Trimethylindium adsorbed on a full inhibitor layer of aniline (bound by aniline + OH* → C6H6N* + H2O; 4.5 per nm²), less one molecule per cell, on amorphous Al2O3 with 7.2 OH per nm² (1.11 nm² cell) was studied in transition-state theory on ωB97M-V//r²SCAN+rVV10 (remark: not checked against measurements; one patch of a glass that a learned potential made; the slab has a lower form; with estimated vibrations), where its E_a(molecular desorption, 250 °C) in the Arrhenius rate law equals 1.20 eV, its log10 of the molecular desorption rate constant in s⁻¹ at 150 °C equals 6.2, its log10 of the molecular desorption rate constant in s⁻¹ at 250 °C equals 8.9 and its log10 of the molecular desorption rate constant in s⁻¹ at 350 °C equals 10.8. Within transition-state theory on optB88-vdW//r²SCAN+rVV10, the reaction Si(NCO)4 → Si(NCO)3* + NCO* at a full inhibitor layer of butanethiol (bound by BuSH → C4H9S* + ½ H2; 6.1 per nm²) on bare copper(111) (10 Pa gas pressure, 1.48 nm² cell) (remark: not checked against measurements; from a constrained structure, not a true saddle; includes a rearrangement of the surface; the inhibitors move aside, over an unknown barrier; with estimated vibrations) is found to have a log10 of the surface reaction rate constant relative to the adsorbed state, k in s⁻¹, T = 250 °C of -43.6. Within transition-state theory on r²SCAN+rVV10, the reaction O-H* + Hf(MeCp)2Me(OMe) → O-Hf(MeCp)2(OMe)* + CH4 (Hf(MeCp)2Me(OMe) = methoxo(methyl)bis(methylcyclopentadienyl)hafnium) on 4H-SiC(0001), with one OH on each top Si atom (0.98 nm² cell, gas at 10 Pa) (remark: this method missed its lab check on sticking probabilities; on the hexagonally stacked one of this polytype's two terraces; the saddle may be that of another motion) is found to have an E_a(from adsorbed state, 250 °C) in the Arrhenius rate law of 1.22 eV, a lg(A/s⁻¹) for the forward reaction of the adsorbed reactant, T = 250 °C of 10.4, a log10 of the surface reaction rate constant relative to the adsorbed state, k in s⁻¹, T = 250 °C of -1.3, a log10 k_r (reverse reaction, k_r in s⁻¹) at 250 °C of -4.6 and a log10 of the reaction probability at 250 °C of -13.2. Within optB88-vdW//r²SCAN+rVV10, the reaction O-H* + Mo(PhEt)2 → O-Mo(PhEt)(PhEt·H)* (Mo(PhEt)2 = bis(ethylbenzene)molybdenum) on (101) surface of α-cristobalite SiO2 with 4.9 single Si-OH groups per nm² (1.63 nm² surface unit cell) (remark: r2SCAN+rVV10 missed its lab check on barriers; a lower path may exist) is found to have an E_a from the adsorbed state of 1.36 eV and a TS energy relative to separated reactants of 0.15 eV. Tricarbonyl(cycloheptatriene)molybdenum adsorbed on a full inhibitor layer of butanal (bound by butanal → C4H7O* + ½ H2; 4.0 per nm²), less one molecule per cell, on bare W(110) (1.48 nm² cell) was studied in transition-state theory on r²SCAN+rVV10 (remark: not checked against measurements; the adsorbed molecule has taken so much charge that it has all but reacted; the inhibitors move aside, over an unknown barrier; with estimated vibrations), where its E_a(molecular desorption, 250 °C) in the Arrhenius rate law equals 3.44 eV, its base-10 logarithm of the Arrhenius A factor for non-dissociative desorption in s⁻¹ at 250 °C equals 21.6, its log10 of the molecular desorption rate constant in s⁻¹ at 150 °C equals -19.4, its log10 of the molecular desorption rate constant in s⁻¹ at 250 °C equals -11.5 and its log10 of the molecular desorption rate constant in s⁻¹ at 350 °C equals -6.2. (cyclopentadienyl)tris(dimethylamido)hafnium adsorbed on chlorinated monoclinic HfO2(-111) surface with 2.3 terminal and 6.9 bridging Cl atoms per nm² (1.31 nm² surface unit cell) was studied in r²SCAN+rVV10 (remark: includes the strain of a crowded layer), where its change in surface dipole moment per simulation cell upon adsorption (positive when its positive end faces outward) equals 0.14 e Å, its vibrational zero-point term in the adsorption energy equals 0.03 eV and its harmonic adsorption entropy at 250 °C and 1 bar equals -212 J/(mol K). Within optB88-vdW//r²SCAN+rVV10, the reaction Cl* + Si3H8 → H* + SiH(SiH3)2Cl on Cl/Si(100)-(2×1) at one Cl per dimer atom (1.18 nm² surface unit cell) (remark: r2SCAN+rVV10 missed its lab check on barriers) is found to have an E_a from the adsorbed state of 1.57 eV and a TS energy relative to separated reactants of 1.11 eV. Within transition-state theory on r²SCAN+rVV10, the reaction Si(nPr)(OMe)3 → C6H15O3Si* + H* (by C-H scission; Si(nPr)(OMe)3 = trimethoxy(propyl)silane) on bare C54-phase TiSi2(001) (10 Pa gas pressure, 1.57 nm² cell) (remark: this method missed its lab check on sticking probabilities; a lower, reacted state exists; assumes that the H is carried off; includes a rearrangement of the surface; the slab has a lower form) is found to have a log10 of the net rate per site in s⁻¹ at 150 °C, for this reaction in the absence of competing ones of -0.2, a log10 of the net rate per site in s⁻¹ at 250 °C, for this reaction in the absence of competing ones of 2.3, a log10 of the net rate per site in s⁻¹ at 350 °C, for this reaction in the absence of competing ones of 3.8 and a log10 of the net rate per site in s⁻¹ at 450 °C, for this reaction in the absence of competing ones of 3.5. Within rev-vdW-DF2//r²SCAN+rVV10, the reaction [C11H19O2]* + Mo(CO)6 → [C11H19O2]Mo(CO)5* + CO at a full inhibitor layer of 2,2,6,6-tetramethyl-3,5-heptanedione (enol) (bound by Hthd → C11H19O2* + ½ H2; 1.7 per nm²) on bare TiN(100) (1.78 nm² cell) (remark: not checked against measurements; from a constrained structure, not a true saddle) is found to have a TS energy relative to separated reactants of 2.18 eV. The reaction C3H8ClSi* + H2O → SiMe3Cl + OH* at a full inhibitor layer of chlorotrimethylsilane (bound by SiMe3Cl → SiC3H8Cl* + ½ H2; 2.5 per nm²) on bare ruthenium(0001) (1.57 nm² surface unit cell) was studied in optB88-vdW//r²SCAN+rVV10 (remark: r2SCAN+rVV10 missed its lab check on layers' densities and losses; some of the layer's molecules broke further as it was packed), where its reaction energy including product desorption, relative to the separated reactants, with the surface annealed equals -0.47 eV. Within rev-vdW-DF2//r²SCAN+rVV10, the reaction O-H* + Ru(EtCp)2 → O-Ru(EtCp)* + EtCpH (Ru(EtCp)2 = bis(ethylcyclopentadienyl)ruthenium) at a full inhibitor layer of butanethiol (bound by BuSH + OH* → C4H9S* + H2O; 3.8 per nm²), less one molecule per cell, on Ru(0001) surface covered by disordered RuO2 with 3.8 OH/nm² (Ru native-oxide model) (1.57 nm² surface unit cell) (remark: not checked against measurements; its electronic state is in doubt; one patch of a glass that a learned potential made; the reference layer relaxed to a lower form) is found to have an energy of the adsorbed products relative to the separated reactants of 1.66 eV and an overall energy change of reaction from isolated reactants to isolated products of 1.73 eV. Within transition-state theory on rev-vdW-DF2//r²SCAN+rVV10, MoCl5 adsorbed on a full inhibitor layer of (dimethylamino)trimethylsilane (bound by SiMe3(NMe2) → SiC5H14N* + ½ H2; 1.9 per nm²), less one molecule per cell, on bare iridium(111) (10 Pa gas pressure, 1.59 nm² cell) (remark: not checked against measurements; with estimated vibrations) is found to have a log10 θ_mol,eq (fractional, non-reactive) at 400 °C of 0.0. Within transition-state theory on rev-vdW-DF2//r²SCAN+rVV10, the reaction HfCp2Cl2 → C10H9Cl2Hf* + H* (by C-H scission, with the H going to the surface's N; HfCp2Cl2 = dichlorobis(cyclopentadienyl)hafnium) on bare cubic TaN(100), distorted (1.54 nm² cell, gas at 10 Pa) (remark: this method missed its lab check on sticking probabilities; a structure isn't fully relaxed; its electronic state is in doubt; the ideal slab's distortion is peculiar to this cell; the product can fall back, so it assumes a further step that takes 1 s; with estimated vibrations) is found to have a log10 of the net rate per site in s⁻¹ at 150 °C, for this reaction in the absence of competing ones of -3.1, a log10 of the net rate per site in s⁻¹ at 250 °C, for this reaction in the absence of competing ones of -2.5, a log10 of the net rate per site in s⁻¹ at 350 °C, for this reaction in the absence of competing ones of -2.1 and a log10 of the net rate per site in s⁻¹ at 450 °C, for this reaction in the absence of competing ones of -2.0. Within transition-state theory on r²SCAN+rVV10, the reaction O-H* + MoCl5 → O-MoCl4* + HCl at a full inhibitor layer of acetic acid (bound by AcOH + OH* → C2H3O2* + H2O; 3.4 per nm²) on native oxide of tungsten, modeled as amorphous WO3 with 4.1 OH per nm² (10 Pa gas pressure, 1.46 nm² cell) (remark: not checked against measurements; a product has no bond to the surface, and might desorb; a surface atom is drawn up, over an unknown barrier; may be too low, as electrons probably enter the slab's coarsely sampled conduction band; one patch of a glass that a learned potential made; with estimated vibrations) is found to have a −k_B d ln k_des/d(1/T) of the gaseous product at 400 °C of 0.27 eV, a log10 of the prefactor of desorption of the gaseous product in s⁻¹ at 400 °C of 14.7 and a base-10 logarithm of the product desorption rate constant in s⁻¹ at 400 °C of 12.7. Within ωB97M-V//r²SCAN+rVV10, the reaction N-H* + HfCp(NMe2)3 → N-Hf(NMe2)3* + CpH (HfCp(NMe2)3 = (cyclopentadienyl)tris(dimethylamido)hafnium) on amorphous Si3N4 with 4.3 NH2 and 4.3 NH per nm² (1.16 nm² cell) (remark: r2SCAN+rVV10 missed its lab check on barriers; crowded by its periodic images; its edge-sharing tetrahedra may be unusually reactive; one patch of a glass that a learned potential made; the slab has a lower form) is found to have a TS energy relative to separated reactants of 0.40 eV. The reaction Si-H* + HfCp(NMe2)3 → Si-Hf(C5H5)(NMe2)2* + HNMe2 (HfCp(NMe2)3 = (cyclopentadienyl)tris(dimethylamido)hafnium) on H/Si0.5Ge0.5(100)-(2×1) (two H per dimer, one on each atom) (1.22 nm² surface unit cell) was studied in r²SCAN+rVV10 (remark: one random arrangement of the alloy), where its d_TS(H–N) of the bond formed in the reaction equals 1.34 Å, its d_TS(Hf–Si) of the bond formed in the reaction equals 4.49 Å, its d_TS(Si–H) of the bond cleaved in the reaction equals 1.82 Å and its lower bound on the magnitude of the imaginary vibrational frequency at the transition state equals 960 cm-1. Within r²SCAN+rVV10, the reaction MoCl5 → MoCl4* + Cl* at a full inhibitor layer of bis(dimethylamino)dimethylsilane (bound by SiMe2(NMe2)2 + H* → SiC4H12N* + C2H7N; 2.0 per nm²) on amorphous MoO3 with 4.1 OH per nm² (a model of molybdenum's native oxide) (1.46 nm² cell) (remark: not checked against measurements; a product has no bond to the surface, and might desorb; a surface atom is drawn up, over an unknown barrier; one patch of a glass that a learned potential made) is found to have an energy of the adsorbed products relative to the separated reactants of -1.42 eV. Within transition-state theory on rev-vdW-DF2//r²SCAN+rVV10, the reaction MoF6 → MoF5* + F* on hydroxylated (0001) surface of hexagonal La2O3 with 10.0 OH groups per nm² (10 Pa gas pressure, 1.20 nm² cell) (remark: this method missed its lab check on sticking probabilities; includes a surface proton's move; other bonds change too; the product can fall back, so it assumes a further step that takes 1 s; the slab has a lower form; the surface has many forms, and lower ones may exist) is found to have a log10 of the net rate per site in s⁻¹ at 150 °C, for this reaction in the absence of competing ones of 1.7, a log10 of the net rate per site in s⁻¹ at 250 °C, for this reaction in the absence of competing ones of 2.1, a log10 of the net rate per site in s⁻¹ at 350 °C, for this reaction in the absence of competing ones of 2.3 and a log10 of the net rate per site in s⁻¹ at 450 °C, for this reaction in the absence of competing ones of 2.4. The reaction MoO(OH)(acac)2* + H2 → MoHO(OH)(acac)* + Hacac on AlN(0001), with NH2 on three in four of the top Al atoms and NH3 on the rest, carrying the product of N-H* + MoO2(acac)2 → N-MoO(OH)(acac)2* (1.00 nm² cell, gas at 10 Pa) was studied in transition-state theory on HSE06-D3(BJ)//r²SCAN+rVV10 (remark: not checked against measurements; an unconfirmed saddle; the adsorbed and transition states count from slightly different forms of the surface; the polar slab has an unscreened field; the precursor's own reaction is doubtful; the saddle covers only part of the step; with estimated vibrations), where its E_a(from adsorbed state, 250 °C) in the Arrhenius rate law equals 0.98 eV and its log10 of the surface reaction rate constant relative to the adsorbed state, k in s⁻¹, T = 250 °C equals 2.8. MoO2Cl2 adsorbed on a full inhibitor layer of butanethiol (bound by BuSH + OH* → C4H9S* + H2O; 3.0 per nm²) on hydroxylated (-111) surface of monoclinic ZrO2, with 4.5 bridging OH groups per nm² (1.33 nm² surface unit cell) was studied in transition-state theory on r²SCAN+rVV10 (remark: not checked against measurements; with estimated vibrations), where its E_a(molecular desorption, 400 °C) in the Arrhenius rate law equals 2.06 eV, its log10 of the molecular desorption rate constant in s⁻¹ at 250 °C equals -1.2, its log10 of the molecular desorption rate constant in s⁻¹ at 400 °C equals 3.2 and its log10 of the molecular desorption rate constant in s⁻¹ at 550 °C equals 6.0. The initial uptake of methoxo(methyl)bis(methylcyclopentadienyl)hafnium with no inhibitor on Si(110) with one H on each top Si atom versus amorphous SiO2 with 4.1 OH per nm² (precursor pressure at the surface 10 Pa) was studied in transition-state theory on optB88-vdW//r²SCAN+rVV10 (no better than guessing on published processes) (remark: r2SCAN+rVV10 missed its lab check on sticking probabilities; first steps on ideal surfaces, not a film's selectivity; one patch of a glass that a learned potential made; the reference surface relaxed to a lower form; the slab has a lower form; this approach missed its lab check on selectivity), where its base-10 logarithm of the uptake rate on H-passivated Si(110) divided by that on SiO2 at 150 °C equals -15.7, its base-10 logarithm of the uptake rate on H-passivated Si(110) divided by that on SiO2 at 250 °C equals -14.0 and its base-10 logarithm of the uptake rate on H-passivated Si(110) divided by that on SiO2 at 350 °C equals -12.7. MoCl5 adsorbed on a full inhibitor layer of ethanol (bound by EtOH → C2H5O* + ½ H2; 5.4 per nm²) on bare cobalt(0001) (1.47 nm² surface unit cell) was studied in r²SCAN+rVV10 (remark: not checked against measurements; it binds more strongly between the inhibitors; the adsorbed precursor is ionized, so this holds only at about one per cell), where its molecular ΔE_ads (negative for binding) equals -1.90 eV. Within transition-state theory on optB88-vdW//r²SCAN+rVV10, the reaction MoCl5 → MoCl4* + Cl* at a full inhibitor layer of CF3C2H4SH (bound by CF3C2H4SH → C3H4SF3* + ½ H2; 5.9 per nm²) on bare Mo(110) (1.54 nm² cell, gas at 10 Pa) (remark: not checked against measurements; from a constrained structure, not a true saddle; the top may be a constrained point on the way into the layer; with estimated vibrations) is found to have a log10 of the surface reaction rate constant relative to the adsorbed state, k in s⁻¹, T = 400 °C of -31.1. Within transition-state theory on r²SCAN+rVV10, bis(cyclopentadienyl)ruthenium adsorbed on a-InGaZnO4 with a surface OH coverage of 6.9 per nm² (10 Pa gas pressure, 1.16 nm² cell) (remark: not checked against measurements; one patch of a glass that a learned potential made; the slab has a lower form) is found to have a log10 θ_mol,eq (fractional, non-reactive) at 250 °C of -3.7. Within transition-state theory on r²SCAN+rVV10, the reaction O-[C3H9Si]* + Ru(EtCp)2 → O-Ru(EtCp)* + [C3H9Si]EtCp (Ru(EtCp)2 = bis(ethylcyclopentadienyl)ruthenium) at a full inhibitor layer of (dimethylamino)trimethylsilane (bound by SiMe3(NMe2) + H* → SiC3H9* + C2H7N; 2.8 per nm²), less one molecule per cell, on OH-covered wurtzite CoO(0001) (5.7 bridging OH/nm²) as a model for the native oxide on Co (10 Pa gas pressure, 1.40 nm² cell) (remark: not checked against measurements; a higher saddle may lie on the way; from a constrained structure, not a true saddle; with estimated vibrations) is found to have a lg(A/s⁻¹) for the forward reaction of the adsorbed reactant, T = 250 °C of 12.6 and a log10 of the surface reaction rate constant relative to the adsorbed state, k in s⁻¹, T = 250 °C of -27.2. The reaction Mo(NtBu)2(NMe2)* + H2 → MoH(NtBu)(NHtBu)(NMe2)* on a-Ta2O5 (4.7 OH/nm²) after the reaction O-H* + Mo(NtBu)2(NMe2)2 → O-Mo(NtBu)2(NMe2)* + HNMe2 (1.27 nm² surface unit cell) was studied in r²SCAN+rVV10 (remark: one patch of a glass that a learned potential made; the reference surface relaxed to a lower form; the slab has a lower form), where its H-N distance of the bond formed in the reaction, in the product geometry equals 1.04 Å and its Mo-H distance of the bond formed in the reaction, in the product geometry equals 1.71 Å.